First-principles data

formula	case	functional	remark	minimum adsorbate–substrate bond length d(O–Cu) [Å]	maximum O–Cu bond distance to the substrate [Å]	height above the topmost non-hydrogen atom of the adsorbate-free surface [Å]
adsorbate-free Cu (111) facet	O atom (bonded to 3 Cu of the surface) of the adsorbed product of the step MoO2Cl2 → MoOCl2* + O*, adsorbate coverage of 1.14 per nm²	r²SCAN+rVV10	not fully relaxed in its magnetic state; the product may have lower forms	1.86	1.87	1.1